Simulation summary

Calculations on TiPtS2Se2 in Cm, no. 8 with PET-MAD-S 1.6+D3(BJ) (machine-learned potential) yield a bulk elastic modulus of 41 GPa.